Computed values

crystal	symmetry	system	theory	remark	result
cubic platinum dialuminide (PtAl₂)	Fm3̄m	indium on the platinum site	r2SCAN	-	In Bader charge -2.14 e; In magnetic moment 0 μB; defect relaxation volume 11.7 Å³; nearest In–Al separation 2.74 Å
hexagonal pentatitanium trisilicide (Ti₅Si₃)	P6₃/mcm	Sbᵢ migration	optB86b-vdW on r2SCAN geometries	not checked against measurements	migration energy along [001] 2.95 eV; upper bound on the migration barrier for three-dimensional diffusion 6.41 eV; transition-state solution energy of Sb, highest saddle, vs. elemental bulk Sb 3.37 eV; ΔE (true interstitial − most stable form, on a host atom's site) 0.93 eV; activation energy for migration as a true interstitial, with no stop on a host atom's site 2.03 eV
c-silicon	-	substitutional sulfur impurity adjacent to a substitutional tellurium impurity, total magnetization (μB): 1 for q = +1, 0 for q = 0	HISS	depends on the cell's size; such values missed their lab check	vertical emission energy for radiative capture of an electron by the defect in charge state +1 0.06 eV; vertical photoionization energy for electron emission from charge state 0 0.08 eV; vertical PL energy, valence band hole captured by the defect at q = 0 1.34 eV; vertical photoionization energy for hole emission from charge state +1 1.36 eV
zinc blende gallium(III) phosphide	-	tin on the phosphorus site, charge +1, spin 1, about C3v symmetry, nucleus: Ga with 4 P at 2.35 to 2.38 Å, 5.98 Å from the atom with the most spin, mean of 6 alike	DD-PBE0 on HSE06 geometries	the ground state is unsure	spin density integrated over the atom's Voronoi cell 0.016 electrons
bare In0.5Ga0.5As(110)	-	O atom (bonded to H and C, and to Ga of the surface) of intact adsorbed MeOH, coverage 0.69 per nm²	r2SCAN+rVV10	the alloy is an ordered stand-in	internuclear distance of the oxygen-hydrogen bond 0.98 Å; internuclear distance of the oxygen-carbon bond 1.44 Å; O–Ga(surf) bond length 2.10 Å; Δz above the uppermost heavy atom of the adsorbate-free surface 1.0 Å
Si-on-Ga substitutional defect near the amorphous Al₂O₃/amorphous InGaZnO₄ heterointerface	-	distance to interface 2 = 0.3 Å, in a-InGaZnO₄, O coordination number 5	TASK	one site in one model; involves a charge at which the stack's own anions bond to each other; not converged with the cell's size; an unsure charge correction; the same calculation in HSE06 missed its lab check	spacing of the (q/q−1) and (q+1/q) charge transition levels, U_eff = ε(q/q−1) − ε(q+1/q), at q = +2 -0.19 eV
amorphous SiO2 with 4.1 OH per nm²	-	band of the symmetric C-H stretch of CH2 bonded to C and O (mixed with the symmetric C-H stretch of CH3 bonded to C; one mode per cell) at the reacting site after the step O-H* + SiMe3(OEt) → O-SiMe2(OEt)* + CH4, 1.5 nm² cell	PBEsol	not checked against measurements; one small patch, and a learned potential made the glass; the product may have lower forms	IR intensity per cell with the field normal to the surface 3.8 km/mol
gas-phase proton-transfer reaction MoCl₄ + CH₃SH → Mo(CH₃S)Cl₃ + HCl	-	-	PBE0-D3(BJ)//ωB97X-D3(BJ)	the same calculation in ωB97M-V missed its lab check on transition metals' reaction enthalpies	molar reaction enthalpy Δ_rH at T = 298 K 6.2 kJ/mol
7.6×10²⁰ cm⁻³ B-doped SiC (polytype 3C, F-43m, Si-site dopant fraction 1.56%)	-	neutral dopants arranged periodically, fixed undoped r2SCAN cell, without spin-orbit interaction	LAK on r2SCAN geometries	not checked against measurements	folding-corrected band slope dE/dk at the Fermi surface relative to the undoped band's 0.96; unfolded-band spectral weight at k_F 91 %; B character of the band at the Fermi surface 1.5 %; band weight on replaced host atom (undoped, at FS) 0.4 %
Ru(0001)-(2×2) with 0.25 ML of O in hcp sites	-	N atom (in C8H20N2Si; bonded to 2 C and Si, and to Ru of the surface) of reacted SiH2(NEt2)2 (split into C8H20N2Si (on O and Ru) and 2 × H (on Ru)), adsorbed at a surface density of 0.57 × 10¹⁴ per cm²	PBEsol ΔSCF on r2SCAN+rVV10 geometries	not checked against measurements; other products may be lower	core-level N 1s binding-energy shift (relative to N bonded to 2 C and Si in gaseous SiH2(NEt2)2, after adding the adsorbate-free surface's work function) 0.27 eV
a-HfO₂-coated a-In₂O₃	-	In vacancy with added 3 H (charge +2; 3.5 Å into the amorphous In2O3 from the interface; nearest its centre are H at 1.0 Å, O at 1.5 Å and H at 1.6 Å) in a stack	PBEsol on HSE06 geometries	atoms' shifts narrowly missed their lab check; one small model of the interface; includes a wider rearrangement of the stack	defect-induced In 3d core-level binding energy shift (initial-state approximation, single atom at 3.2 Å from the defect centre, higher-valued of 2 groups there) 0.27 eV; initial-state In 3d XPS shift produced by the defect at a single atomic site 3.4 Å from its center 0.26 eV; initial-state O 1s XPS shift produced by the defect at a single atomic site 3.5 Å from its center 2.60 eV; defect-induced initial-state In 3d binding-energy shift for one atom 3.5 Å from the defect center (lower-valued of 2 site types at that distance) -0.11 eV; defect-induced In 3d core-level binding energy shift (initial-state approximation, single atom at 3.5 Å from the defect centre, higher-valued of 2 groups there) 0.29 eV; initial-state In 3d XPS shift produced by the defect at a single atomic site 3.6 Å from its center 0.26 eV
tetragonal molybdenum disilicide (MoSi₂)	I4/mmm	antimony interstitial defect	PBEsol on r2SCAN geometries	not checked against measurements; may not be converged with the cell's size; it pushes an atom of Si off its site	heat of solution of Sb from bulk antimony 7.36 eV
CNH(a) → CN(a) + H(a) on RuAl(110)-Al/Ru	-	-	rev-vdW-DF2	not checked against measurements	reaction energy relative to isolated adsorbed species, without coadsorbate interactions -0.20 eV
exchange reaction SnCl₂(g) + SiH₂I₂(g) → SnClI(g) + SiH₂ClI(g)	-	-	PBE0-D3(BJ)//ωB97X-D3(BJ)	not checked against measurements	activation enthalpy ΔH‡ at 298 K for the singlet pathway from isolated reactants 22.5 kJ/mol
CoSi2	Fm-3m	randomly placed Co atoms on Si sites, 12.1 per 100 lattice sites, or 18% of the Si sites, begun with parallel moments	PBEsol	-	calculated density 5.65 g/cm^3; (V − V_perfect)/V_perfect at equal number of lattice sites (uncertainty ≥ 0.5 pp) -1.1 %
wurtzite ZnO with Li on 8.33% of the cation sites and B on 8.33% of the cation sites	-	stress-free, one quasi-random Zn40Li4B4O48 cell, lowest unconstrained path found for polarization reversal in 48 formula units	r2SCAN	not checked against measurements	ferroelectric switching energy barrier 57.8 meV per formula unit
β-Ga2O3	C2/m	C on O's site, charge -1, spin 1/2, on the O site with 3 Ga at a mean 1.87 Å, about Cs symmetry, nucleus: Ga with 4 O at 1.84 to 1.85 Å, 3.36 Å from the atom with the most spin, mean of 2 alike	HSE06	the sign means little, as η is near 1	⁶⁹Ga quadrupole coupling constant -12.1 MHz; asymmetry parameter of the electric-field-gradient (EFG) tensor 0.98
V2AlC	P63/mmc	Rh migration by the interstitial mechanism	r2SCAN	-	magnetic moment of Rh in the lowest-energy state 0 μB; ground-state relaxation volume 17.7 Å³; minimum Rh-Al distance in the ground state 2.19 Å; minimum Rh-V distance in the ground state 2.73 Å
TiSi2	Fddd	added S atom, having taken the site of one Si, which it pushed off, with a the shortest axis and c the longest	LAK + defect scattering theory	not checked against measurements; less reliable, as a host atom has left its site	average residual resistivity per at.% over crystal directions, dilute limit 15.6 μΩ cm per at.%
amorphous mixed oxide of indium, gallium and zinc in the atomic proportions 1:1:4	-	Zn atom (bonded to 4 O and 1 H; to 4 O without the defect; 1.71 Å from the defect) at an O vacancy with one H 2.9 Å away (charge -1; as H on metal; the missing O was bonded to 4 Zn; the metals nearest to the vacant site are Zn at 1.1 Å, Zn at 1.6 Å, Zn at 2.2 Å, Zn at 3.2 Å and Zn at 3.3 Å)	r2SCAN	not checked against measurements; a learned potential made the glass; metals trap two of the electrons, and in HSE06 such forms are almost never as stable as charge +1; includes a lasting rearrangement of the glass; without the cell's charged background, about 0.2 eV higher per unit of positive charge; with the core hole its sign may differ	initial-state Zn 1s core-level binding energy shift relative to the Zn average in the defect-free film 0.24 eV; initial-state Zn 1s core-level shift (CLS) from the same atom's binding energy in the pristine structure 0.53 eV
reaction Ir(C2H4)2(acac)* → Ir(C2H4)(acac)* + C2H4* on Ir(211) precovered with 7.7 O per nm²	-	1.82 nm² cell, acac: acetylacetonate	rev-vdW-DF2	this method missed its lab check on clean surfaces' barriers; DFT didn't follow the whole path	forward barrier E_a,fwd, referenced to the adsorbed reactant 0.87 eV; E_a,app (from the gas-phase reactant) -1.29 eV
interstitial O near the interfaces of HfO₂ over SiO₂ on Si(001)	-	Δz = 0.8 Å into Si from interface 1 (top (001) face, Si against SiO₂), 2 Si bonded in the 0 state, 2 Si in the -2 state	HSE06	one site in one model; the defect moves or rebonds away from this site; not converged with the cell's size; its depth differs with its charge; this method missed its lab check; includes rebonding	mass-weighted atomic displacement on charge capture or emission, ΔQ (0/-2) 22.8 amu^½ Å
outward diffusion of H at the Pd(111) surface	-	the most weakly bound atom of an adsorbed layer of 15.1 H atoms/nm² (9 per cell), with the others left on the surface, from its most stable site 2.15 to 4.3 Å deep to that up to 2.15 Å deep, no tunneling	rev-vdW-DF2 + harmonic transition-state theory	not checked against measurements	log10 k (k in s⁻¹) at 200 °C 9.3; log10 k (k in s⁻¹) at 300 °C 9.8; log10 k (k in s⁻¹) at 400 °C 10.1
R3m InGaZnO₄ with Sb substituted for 4% of the Zn atoms (4.9×10²⁰ cm⁻³)	-	host crystal with unmixed Ga and Zn layers at its undoped r2SCAN lattice constants, regularly spaced neutral dopants on sites with mirror symmetry only, without spin-orbit effects	LAK on r2SCAN geometries	the same calculation in HSE06 missed its lab check	Fermi level relative to the valence band maximum 2.844 eV; shift of the absorption edge to higher energy 0.868 eV; optical effective mass of the conduction electrons 0.402 m₀; bare plasma energy 1.30 eV
(001)Si/SiO₂ structure	-	O atom (bonded to 2 Si at 1.63 Å with an angle of 144°; 3.1 Å from the defect's centre; 1.0 Å into the Si from the interface) at a Si dangling bond (backed by three Si, a model of the Pb1 centre) with B in place of the Si (charge -1; spin moment 1 μB; 1.0 Å into the Si from the interface) in a stack	r2SCAN ΔSCF on HSE06 geometries	atoms' shifts narrowly missed their lab check; one small model of the interface; the mean of any spin-split line; includes this model's interface dipole	O 1s chemical shift from the average binding energy in the bulk-like region of the amorphous SiO₂ in the absence of the defect -2.26 eV
cubic IrAl	Pm3̄m	niobium on the aluminum site	optB86b-vdW on r2SCAN geometries	not checked against measurements; may not be converged with the cell's size	solution energy of Nb relative to bulk Nb and bulk Al 2.11 eV
bromine-passivated silicon (001) surface with 2×1 periodicity	-	neutral Pb atom on Si's site, slab model with a 2.36 nm² lateral cell	ωB97M-V//r2SCAN+rVV10	r2SCAN+rVV10 missed its lab check	E_seg(9→6), negative = favourable -0.01 eV
Al(N(CH3)2)3 adsorbed on Al/Ni-terminated NiAl(110) precovered with 8.5 CO per nm²	-	slab area 1.64 × 10⁻¹⁴ cm² per cell	r2SCAN+rVV10//rev-vdW-DF2	the same calculation in rev-vdW-DF2 missed its lab check on clean surfaces	E_ads (negative if bound) -0.69 eV
one Au adatom on strained Cu(111) (ε_xx = ε_yy = +3%)	-	-	transition-state theory on RPBE with r2SCAN+rVV10's prefactor	not checked against measurements; only a scale, as the barrier is under 3 kT	k_hop per path along the easiest direction (T = 25 °C) 7.5e+10 s⁻¹; k_hop per path along the easiest direction (T = 100 °C) 1.3e+11 s⁻¹; k_hop per path along the easiest direction (T = 250 °C) 2.5e+11 s⁻¹; k_hop per path along the easiest direction (T = 400 °C) 3.6e+11 s⁻¹
the reactant complex of the gas-phase ligand exchange HfI4 + Ga(CH3)3 → Hf(CH3)I3 + Ga(CH3)2I	-	singlet	PW6B95-D3(BJ)//ωB97X-D3(BJ)	not checked against measurements	relative enthalpy at 298 K (vs. separated reactants) -50.8 kJ/mol
baddeleyite-type hafnia	-	sulfur on the oxygen site adjacent to a missing oxygen atom, O sites with 3 Hf ligands, mean bond length 2.08 Å, and 3 Hf ligands, mean bond length 2.08 Å, net spin moment 1 μB when the charge is +1 and 0 μB when it is 0, metastable geometry at charge 0	DD-r2SCAN + one-dimensional multiphonon theory with HSE06 coupling	other routes probably dominate; depends on where the coupling is taken; such values missed their lab check badly, and real capture can be far faster	σ_n (direct multiphonon, 300 K, q = +1) 2e-19 cm²
gaseous InHI2	-	name: hydridodiiodoindium	G0W0@ωB97X-D3(BJ)//ωB97X-D3(BJ)	-	electron binding energy of occupied level 1, numbered downward from the highest with degenerate levels taken together 9.8 eV